Simulation summary

Sn5S6Se4 (space group No. 12), 2D sheet, 2 monolayers
functional: HISS
E_vac − E_VBM: 7.1 eV

SrMgBiI (space group No. 166), 2D sheet, 2 monolayers
functional: SCAN
calculated VBM–CBM gap: 1.5 eV

(11-20) Sr3SSe2 surface (space group No. 164), t_film = 8.7 Å
functional: LDA
remark: doubtful: it includes the strain energy of another functional's geometry
surface energy: 0.9 J/m^2

U4ReOsAl6 (space group P-3m1), (10-10) surface, 13.6 Å film
functional: SevenNet-l3i5 (machine-learned potential)
surface energy: 1.2 J/m^2

Ni2ZrGe2 (space group I4/mmm), (100) surface, 3.8 Å film
functional: HSE06
remark: doubtful: it includes the strain energy of another functional's geometry
surface energy: 1.8 J/m^2

(001) Ti3B3N surface (space group No. 63), t_film = 4.5 Å
functional: r²SCAN
average nearest-neighbor distance ⟨dNN⟩: 1.919 Å
z_max − z_min of the slab's atomic positions: 3.116 Å
minimum distance between any two atoms: 1.693 Å

Ti3TaAl2N2 (space group No. 156), C dopant on a N site (C_N) (next to 3 Ta and 3 Ti), 1 out of 8
functional: AM05
near-Fermi-level density of states (DOS, window half-width ≈ 0.4 eV): 0.414 states/eV per atom

Ga5P2Sb3 (space group No. 44)
functional: PET-OMAD-S (machine-learned potential)
ΔHf: -0.2 eV per atom

MgAs2 (space group No. 33)
functional: MACE-MPA-0 (machine-learned potential)
ΔHf: -0.3 eV per atom

Ti2AgAl3 (space group No. 156), neutral Ti on the Ag site (Ti_Ag), supercell of 24 atoms
functional: PBEsol
near-Fermi-level density of states (DOS, window half-width ≈ 0.4 eV): 0.782 states/eV per atom

TaSi2 (space group No. 151), Fe dopant on a Ta site (Fe_Ta), 1 out of 9
functional: HSE06
near-Fermi-level density of states (DOS, window half-width ≈ 0.4 eV): 0.212 states/eV per atom

Ba4Cu3AuAs4 (space group No. 44)
functional: MACE-MPA-0 (machine-learned potential)
V/N: 26 Å³ per atom

BeZn3S2Se2 (space group No. 35), neutral missing S atom (v_S), supercell of 32 atoms
functional: HSEsol
calculated width of the largest electronic gap close to EF: 3.044 eV
calculated energy separation between the highest filled and lowest empty states: 3.044 eV

Si2Te3, Al substituting for Si (4-fold site) in a sheet, 1 in 16
functional: PET-MAD-S 1.6 (machine-learned potential)
substitution energy: -0.4 eV

(100) SrRhCoSi2 surface (space group No. 119), t_film = 8.0 Å
functional: LDA (VWN)
near-Fermi-level density of states (DOS, window half-width ≈ 0.2 eV): 0.537 states/eV per atom

La3Co2Ge4 (space group C2/m)
functional: PBEsol
Debye temperature from elastic constants: 313.7 K

W2MoSe2Te4 (space group No. 156), neutral missing Mo atom (v_Mo), pure-element reservoirs, 36-atom supercell
functional: r²SCAN
remark: doubtful: it includes the strain energy of another functional's geometry
defect formation enthalpy ΔHf: 3.1 eV

(001) ZrCo4P2 surface (space group No. 136), t_film = 8.7 Å
functional: HSE06
near-Fermi-level density of states (DOS, window half-width ≈ 0.2 eV): 0.217 states/eV per atom
DOS spin polarization near EF: 10.03 %
max. atomic spin moment ms: 1.789 Bohr magnetons

KLaO2 (space group No. 194), neutral missing O atom (v_O), pure-element reservoirs, 32-atom supercell
functional: HSE06
remark: doubtful: it includes the strain energy of another functional's geometry
defect formation enthalpy ΔHf: 6.6 eV

(110) Mg4La2PtAg surface (space group No. 38), t_film = 7.8 Å
functional: vdW-DF2
E_vac − EF: 3.0 eV

(100) Be4B surface (space group No. 129), t_film = 6.7 Å
functional: r2SCAN+D3(BJ)
surface energy: 2.5 J/m^2

Ni2CuSn4 (space group R-3m), (10-11) surface, 7.1 Å film
functional: HISS
remark: doubtful: it includes the strain energy of another functional's geometry
surface energy: 0.9 J/m^2

MgGaAlO4 (space group No. 8)
functional: DD-PBE0
calculated width of the largest electronic gap close to EF: 6.758 eV
calculated energy separation between the highest filled and lowest empty states: 6.758 eV

Ga2SeS (space group Cm)
functional: r2SCAN+D3(BJ)
V/N: 23 Å³ per atom